First-principles data

r2SCAN + T-matrix and Boltzmann transport predicts that K on Si's site in 4H-SiC (P63mc) (4H polytype, quasi-cubic (k) Si site, charge +1, 2 unpaired electrons, no free-carrier scattering, 1e20 defects/cm³, averaged over directions) (remark: this method missed its lab check on dopants that give free carriers; the defect's scattering is probably a little low; leaves out scattering by the defect's spin or reorientation) has a LTC at room temperature with the defect modelled solely by changes in interatomic force constants of 167 W/m-K.